DFT results

| Crystal | System | Theory | Remark | Result |
|---|---|---|---|---|
| methylated amorphous SiO2 (a model of SiOCH), with 2.8 Si-CH3 and 1.4 OH per nm² | reaction RuCpEt(CO)2 → Ru(C5H5)Et(CO)* + CO (RuCpEt(CO)2 = dicarbonyl(cyclopentadienyl)(ethyl)ruthenium), 1.45 nm² cell | r²SCAN+rVV10 | not checked against measurements; one patch of a glass that a learned potential made; the slab may have a lower form | reaction energy with the products still adsorbed, referenced to the separated reactants 1.26 eV; reaction energy from the separated reactants to the separated products 1.57 eV; gaseous product desorption energy 0.31 eV |
| low-density a-InGaZnO₄ model with ρ = 5.53 g·cm⁻³ | O atom (bonded to 1 In, 1 Ga and 2 Zn; 3.06 Å from the defect) at an O vacancy holding one H (charge +1; as H on metal; the missing O was bonded to 2 In and 1 Ga; nearest metals In at 2.1 Å, In at 2.2 Å, Ga at 2.9 Å, Zn at 3.8 Å and Zn at 4.1 Å) | HSE06 on r²SCAN geometries | such values missed their lab check; a learned potential made the glass | C_Q(¹⁷O) -1.18 MHz |
| amorphous Al₂O₃ bearing 7.2 OH groups per square nanometer | surface O atom (bonded to 3 Al, and to Mg of the adsorbate; 2.6 Å below the adsorbate-free surface's top heavy atom; one of 2 alike) beside intact adsorbed MgCp2, surface coverage 0.90 nm⁻² | r²SCAN on r²SCAN+rVV10 geometries | one small patch, and a learned potential made the glass; the surface is metastable, as it has a lower form; partly dissociated, with a bond stretched by over 18%; a bond of the surface opens | ground-state q_Bader(O) -1.67 e; net Bader charge of the core-ionized oxygen atom, core-hole charge included -0.96 e; range (max − min) of O 1s shifts over like atoms in the initial-state approximation 0.10 eV |
| the gas-phase dissociation MoCl3(NEtMe) → MoCl3 + NEtMe | - | r²SCAN-D4//ωB97X-D3(BJ) | not checked against measurements | energy required to break the bond at T = 0 K 2.88 eV |
| amorphous phase of In-Ga-Zn-O with 1:2:1 cation stoichiometry | O atom (of a hydroxyl; neighbours Ga at 1.86 Å (which has 5 O), In at 2.14 Å (6 O), In at 2.61 Å (4 O); H at 1.006 Å; 1.01 Å from the defect) at interstitial H (charge -1; as a hydroxyl; nearest metals Ga at 2.3 Å, In at 2.4 Å, Ga at 2.6 Å, Zn at 2.6 Å and In at 2.6 Å) | r²SCAN ΔSCF | a learned potential made the glass; metals trap two of the electrons, and in HSE06 such forms are almost never as stable as charge +1; includes a lasting rearrangement of the glass; without the cell's charged background, about 0.2 eV higher per unit of positive charge | O 1s core-level shift (CLS) from the mean O binding energy in the pristine film 0.98 eV |
| free-standing HfO₂ slab (parent phase: tetragonal P42/nmc, orientation: (100), cation layers: 8) | orientation given for a 3.6 × 3.6 × 5.2 Å bulk cell, each surface with 3 NH in place of 3 O per 37 Å² | r²SCAN+rVV10 | not checked against measurements; it may have no barrier to the lower form; only metastable | interlayer separation Δz between cation planes 1 and 2 (plane 1 at the surface, two-face average) 1.518 Å; interlayer separation Δz between cation planes 2 and 3 (plane 1 at the surface, two-face average) 1.874 Å; interlayer separation Δz between cation planes 3 and 4 (plane 1 at the surface, two-face average) 1.811 Å; interlayer separation Δz between cation planes 4 and 5 (plane 1 at the surface, two-face average) 1.748 Å |
| gas-phase dissociation SnH2(NMe2)2⁻ → SnH2(NMe2)⁻ + NMe2 | - | ωB97M-V//ωB97X-D3(BJ) | not checked against measurements; the ion is at best metastable | energy of dissociation at 0 K 0.55 eV |
| gas-phase reaction SiH3N(CH3)2 → SiHN(CH3)2 + H2 | - | RPBE//PBE0-D3(BJ) | the same calculation in ωB97M-V missed its lab check on main-group barriers | activation enthalpy of an individual reaction step at 298 K 224.2 kJ/mol |